HSE06 on r2SCAN+rVV10 geometries gives layered hexagonal (held flat) AlN (clamped to the wurtzite phase's (0001) plane at 0% biaxial strain) (remark: this method missed its lab check) a computed band gap of 5.0 eV.
PBEsol gives monoclinic P21/c Hf₀.₅Zr₀.₅O₂ with uncompensated V_O on 1.56% of the O sites (stress-free, one quasi-random Hf16Zr16O63 cell) (remark: not checked against measurements) a computed band gap (counting any defect levels) of 1.3 eV.
DD-PBE0 on r2SCAN+rVV10 geometries predicts that a SrTiO₃/SrZrO₃ superlattice (perovskite structure, (111) orientation) (3 and 1 cation planes in turn, stress-free, space group P-1) (remark: not checked against measurements) has a computed band gap of 3.8 eV.
DD-PBE0 on r2SCAN+rVV10 geometries gives anatase TiO2 with 1 Be for Ti and 2 interstitial H in 8 formula units (lowest arrangement found, stress-free, space group P1) (remark: not checked against measurements) a computed band gap of 3.9 eV.
HSE06 on r2SCAN+rVV10 geometries predicts that Cd-doped polar orthorhombic HfO₂ (Pca2₁) with Cd on 9.38% of cation sites and charge-compensating vacancies on 4.69% of O sites (stress-free, one quasi-random Hf29Cd3O61 cell) (remark: not checked against measurements) has a computed band gap (counting any defect levels) of 4.5 eV.
HSE06 on r2SCAN+rVV10 geometries gives antipolar orthorhombic (Pbca) HfO2 with Ti on 9.38% of the cation sites (stress-free, one quasi-random Hf29Ti3O64 cell) (remark: not checked against measurements) a computed band gap (counting any defect levels) of 4.7 eV.
HSE06 on r2SCAN+rVV10 geometries gives polar orthorhombic (Pca21) HfO2 with Ti on 6.25% of the cation sites ((111) film at -1% biaxial strain, one quasi-random Hf30Ti2O64 cell, uniform polarization reversal with the polar and spacer layers swapping roles) a computed band gap (at the transition state) of 5.1 eV.
HSE06 on r2SCAN+rVV10 geometries gives Hf₀.₅Zr₀.₅O₂ in the polar orthorhombic Pca2_1 structure doped with Ge at 3.12% of cation sites and containing uncompensated O vacancies at 3.12% of O sites (stress-free, one quasi-random Zr16Hf15GeO62 cell, uniform polarization reversal with the polar and spacer layers swapping roles) (remark: another path to the same state is lower) a computed band gap (at the transition state) of 2.3 eV.
r2SCAN+rVV10 predicts that wurtzite Al₀.₆₇Sc₀.₃₃N alloyed with Ca and Hf at 2.08% and 2.08% of the cation sites, respectively (stress-free, one quasi-random Al30Sc16HfCaN48 cell) (remark: the same calculation in HSE06 missed its lab check) has a computed band gap (counting any defect levels) of 3.8 eV.
PBEsol predicts that Hf₀.₅Zr₀.₅O₂:Ca (3.12 cat%) in the monoclinic P21/c phase with compensating V_O on 1.56% of sites (clamped to the polar phase's (111) plane at 0% biaxial strain, in its own lowest orientation, one quasi-random Zr16Hf15CaO63 cell) (remark: not checked against measurements; the monoclinic phase is strongly distorted) has a computed band gap (counting any defect levels) of 3.8 eV.
HSE06 on r2SCAN+rVV10 geometries gives Si-doped polar orthorhombic HfO₂ (Pca2₁) with Si on 6.25% of cation sites (clamped to the polar phase's (001) plane at +2% biaxial strain, in its own lowest orientation, one quasi-random Hf30Si2O64 cell) (remark: not checked against measurements) a computed band gap (counting any defect levels) of 6.2 eV.
DD-PBE0 on r2SCAN+rVV10 geometries predicts that a coherent periodic TiO₂/SnO₂ multilayer in the anatase structure with (001)-oriented layers (3 and 1 cation planes in turn, stress-free, space group P-4m2) (remark: not checked against measurements) has a computed band gap of 3.7 eV.